With transition-state theory on RPBE with r2SCAN+rVV10's prefactor, we obtain for a stepped Au(100) surface with a single Al adatom at a close-packed step (remark: the same calculation in r2SCAN+rVV10 missed its lab check on barriers; a lower route may have been missed; a lower site may have been missed) a rate per path of descending the step by a hop (25 °C) of 0.00031 s⁻¹, a rate per path of descending the step by a hop (100 °C) of 0.61 s⁻¹, a rate per path of descending the step by a hop (250 °C) of 3500 s⁻¹ and a rate per path of descending the step by a hop (400 °C) of 420000 s⁻¹.